compound	space group	case	method	remark	result
TaMoN	P4/nmm	Sb substituting for Mo, 12.5% Sb	DFT-PBEsol	-	density of states N(E) averaged over approximately EF ± 0.4 eV 0.300 states/eV per atom
KPbBi(10-10) slab	P63mc	film 12.0 angstroms in thickness	DFT-PBEsol	-	vacuum work function 3.38 eV
InSnBr3	R-3	(10-11) surface, 12.8 Å film	DFT-PBEsol	-	nearest-neighbor distance averaged over all atoms 2.880 Å; film thickness t from the outermost nuclear positions 11.20 Å; minimum interatomic distance 2.682 Å
ScRh4	C2/m	La substituting for Sc, 1 in 6	AM05	doubtful: it includes the strain energy of another functional's geometry	substitution energy 1.65 eV
MgPt2Zn2Ga2	R-3m	Pd_Pt, 1 out of 8	r²SCAN+rVV10	-	density of states N(E) averaged over approximately EF ± 0.4 eV 0.244 states/eV per atom
Nb2VC2	C2/m	-	PET-MAD-S 1.6 (machine-learned potential)	-	cell volume per atom 12.2 Å^3/atom
ScZrSnC(11-20) slab	P63mc	film 8.3 angstroms in thickness	DFT-r2SCAN	-	specific surface energy 1.87 J/m^2
Ag2CrO2	P-3m1	(10-10) surface, 10.1 Å film	DFT-r2SCAN	-	vacuum work function 4.56 eV
K2MgH4Cr2O10	P-1	Ta_Cr, 1 out of 6	DFT-PBEsol	doubtful: the cell isn't fully relaxed	substitution energy -0.05 eV
Sc3Pd2Zn(1 1 0) slab	P4/mmm	film 9.3 angstroms in thickness	DFT-r2SCAN	-	specific surface energy 1.35 J/m^2
barium zinc pyrophosphate	P-1	-	DFT-HSE06	-	theoretical maximum gap around the Fermi energy 6.445 eV; theoretical E_gap (HOMO-LUMO) 6.445 eV
TiPtGa	P63/mmc	-	DFT-PBEsol	-	density of states N(E) averaged over approximately EF ± 0.4 eV 0.649 states/eV per atom